First-principles data

rhombohedral NaSb(BO3)2 [R-3] by r²SCAN => D_calc 4.07 g/cm3, crystal binding energy relative to isolated atoms 5.51 eV atom⁻¹